C₁₃H₁₃N₃O [Pc] by hybrid DFT (HSE06) => calculated band gap 3.9 eV
titanium vanadium oxide TiVO₄ [P1] by hybrid DFT (HSE06) => calculated band gap 2.2 eV